Computed values

rev-vdW-DF2 predicts that CH$_{3}$CH$_{2}$CH$_{2}$N(CH$_{3}$)CH$_{3}$* on NiSi(010) (Ni/Si termination, cell with b < a < c) has a shortest bond from adsorbate N to surface Si of 2.12 Å, a longest C-C bond length within the adsorbate of 1.53 Å and a longest C-N bond length within the adsorbate of 1.51 Å.
rev-vdW-DF2 predicts that Ru/Si-terminated CsCl-type RuSi(110) precovered with 10.3 Si per nm², with NH$_{3}$ adsorbed (0.97 nm² surface supercell) has a shortest bond from adsorbate N to surface Si of 2.01 Å and a longest N-H bond length within the adsorbate of 1.04 Å.
rev-vdW-DF2 predicts that SiIN(C(CH$_{3}$)(NCH(CH$_{3}$)$_{2}$))(CH(CH$_{3}$)$_{2}$)* on Co/Si-terminated CoSi$_{2}$(110) has a shortest bond from adsorbate N to surface Si of 1.94 Å, a shortest bond from adsorbate Si to surface Co of 2.18 Å, a shortest bond from adsorbate Si to surface Si of 2.33 Å, a longest C-C bond length within the adsorbate of 1.53 Å, a longest C-N bond length within the adsorbate of 1.50 Å and a N-Si bond length within the adsorbate of 1.83 Å.
rev-vdW-DF2 predicts that SiH$_{3}$N(CH$_{3}$)$_{2}$ adsorbed on Si-terminated tetragonal MoSi$_{2}$(112) precovered with 1.8 C$_{6}$H$_{6}$ per nm² (1.65 nm² surface supercell) (remark: an adsorbed state may be short-lived) has a shortest bond from adsorbate N to surface Si of 2.07 Å, a longest C-N bond length within the adsorbate of 1.50 Å, a N-Si bond length within the adsorbate of 1.83 Å and a longest Si-H bond length within the adsorbate of 1.50 Å.